Simulation summary

Calculations on a C atom (in a molecule with no bond to the surface; bonded to N and 3 C) of intact adsorbed tBuNH2 on a-SiO₂ with OH coverage of 4.1 nm⁻² (areal coverage of 0.69 per square nanometer) with PBEsol ΔSCF on r2SCAN+rVV10 geometries (remark: its lab check passed, but had no case like this; one small patch, and a learned potential made the glass; the surface is metastable, as it has a lower form; at best metastable, as a reacted form is lower) yield a C 1s binding energy (referenced to the vacuum level of the adsorbate-free surface, calibrated to one measured line) of 291.52 eV.